First-principles data

With r2SCAN, we obtain for an extra Mn atom in fluorosilicate glass (SiOF) with 7% F (charge: +1, configurational average over supercells) (remark: the glass is a bond-switching model) a Bader charge of manganese (Mn) at the beginning of the diffusion hop of 0.97 e, a total spin magnetic moment at the initial NEB endpoint of 6 μ_B, a d_NN(Mn) in the initial state of migration of 2.30 Å and a strain energy of the glass in the initial state of migration of 0.42 eV.
With r2SCAN, we obtain for decohesion at a (111) layer of manganese atoms substituting for copper in Cu (space group Fm-3m) (Mn coverage 9.04 atoms nm⁻² or 1 per 2 primitive 1×1 cells of the plane, no net cell charge, cut through a 2.06 Å interlayer gap, Mn embedded in the bulk before separation) a net Bader charge of manganese of 0.53 e, a minimum Mn-Cu distance of 2.527 Å, a μ(Mn) of 3.61 μ_B and an expansion perpendicular to the sheet of 0.15 Å.
With r2SCAN, we obtain for vacancy-mediated migration of Mn in ScAl (space group Pm-3m) (occupying the Al lattice site, associated with a missing Al atom) a QTAIM charge of Mn in the ground-state configuration of -0.89 e, a local magnetic moment on Mn in the most stable configuration of 3.86 μ_B, a relaxation volume in the lowest-energy state of -0.9 Å^3, a nearest manganese-scandium separation in the lowest-energy state of 2.90 Å and a nearest manganese-aluminum separation in the lowest-energy state of 3.30 Å.
With r2SCAN, we obtain for Mn migration by the vacancy mechanism in TiSi2 (space group Cmcm) (on Ti's site, paired with a vacancy of Ti, axes a < c < b) a Bader atomic charge of manganese in the transition-state configuration of 0.16 e, a transition-state manganese magnetic moment of 2.35 μ_B, a V_rel (saddle point) of 8.6 Å^3, a shortest Mn–Si separation in the transition-state geometry of 2.22 Å and a shortest Mn–Ti separation in the transition-state geometry of 2.88 Å.
With r2SCAN, we obtain for migration of the Mn interstitial in Ti3SiC2 (space group P6_3/mmc) a QTAIM charge of Mn in the ground-state configuration of -0.46 e, a local magnetic moment on Mn in the most stable configuration of 2.09 μ_B, a relaxation volume in the lowest-energy state of 10.6 Å^3, a nearest manganese-silicon separation in the lowest-energy state of 2.23 Å and a nearest manganese-titanium separation in the lowest-energy state of 2.51 Å.